PBE0-D3(BJ)//ωB97X-D3(BJ) predicts that the gas-phase reaction CoCp2 + SiH(NH2)3 → CoHCp + Si(NH2)3(cyclo[CHCHCHCHCH]) (second reactant: a molecular model of a hydride on nitride; surface modeled: silicon nitride) (remark: not checked against measurements; the saddle lies below the separated products; another of the model's groups binds in the highest saddle, which may lie too low) has a H(TS) − H(separated reactants) at 298 K on the quartet path of 78.1 kJ mol⁻¹.
optB88-vdW//rev-vdW-DF2 gives CH2NH* → CHNH* + H* on Si-terminated HfSi(210) (b < c < a) (remark: not checked against measurements) a reaction energy at infinite separation of the adsorbed species of 0.24 eV.
r2SCAN + Landauer transport gives the symmetric (101)[010] tilt GB in CuAl2 (θ phase) decorated with F interstitials (1.08 at/nm² of solute) (remark: this method missed its lab check on pure metals' clean boundaries; a lower structure of the clean boundary exists; may not be converged) a change in specific resistance relative to the clean grain boundary of 0.095 fΩ m², an area-specific resistance of 0.764 fΩ m², an electron reflection coefficient R (mean) of 42.7 % and an areal Landauer conductance of 0.5594 ×10¹⁵ S/m².
ωB97M-V//ωB97X-D3(BJ) predicts that gaseous ZrH2Cl (name: chlorodihydridozirconium) (remark: a structure keeps a stray imaginary mode) has a cation relaxation energy (E_relaxed − E_neutral geometry) of -0.46 eV.